Simulation summary

Task: estimate the PBEsol on rescaled r²SCAN geometries result for the Si-F complex (substitutional Si and off-center substitutional F on two Ru sites) in Ru (space group P6<sub>3</sub>/mmc) (96-site supercell, 2.38 Å apart, on lattice sites 2.65 Å apart, sharing no host neighbours, F beside 2 Ru) (remark: the same calculation in r2SCAN missed its lab check on indium's pairs in Cu and Ag; may include binding to the vacancy beside F; the interaction reaches far, so further shells and periodic images may matter).
Answer: binding energy (positive if they attract) 0.454 eV